Formula & Space group & Case & experiment & Functional & Remark & Result \\
\hline
LiGaSe2 & No. 160 & neutral missing Ga atom (v_Ga), supercell size: 28 atoms & - & PBE & doubtful & largest on-site spin moment 0.644 μ_B \\
NaLi3Nb4O12 & C2 & - & - & PBEsol & - & formation energy per atom -2.58 eV per atom \\
guanajuatite (Bi2Se3) & - & (001) face, film 22.9 angstroms in thickness & - & LAK & doubtful: it includes the strain energy of another functional's geometry & surface energy σ 0.24 J/m2 \\
Cd2HgSeTe2 & No. 44 & - & - & PBE & - & formation energy per atom -0.39 eV per atom \\
MgCdSi2As4 & No. 82 & - & - & r2SCAN & - & density 4.324 g cm⁻³; average nearest-neighbor distance ⟨d_NN⟩ 2.430 Å; unit-cell parameter a 5.912 Å; c-axis length 10.83 Å; mean bond length at the Cd site for 4-fold coordination 2.656 Å; mean bond length at the Mg site for 4-fold coordination 2.607 Å \\
In2Al5AsSb3P3 & No. 8 & - & - & PBEsol & doubtful & m_e* 0.44 m0 \\
ordered Hf0.5Zr0.5S2 & No. 12 & two-dimensional (2D) nanosheet, 2 layers thick & - & PBE+D3(BJ) & - & energy of cleavage 0.43 J/m2 \\
MnSe & No. 225 & - & MnSe (cubic, Fm-3m): formation enthalpy -155.6 kJ/mol, or -0.8063 eV/atom (298 K) & r2SCAN & doubtful: it includes the strain energy of another functional's geometry & formation energy per atom -0.68 eV per atom \\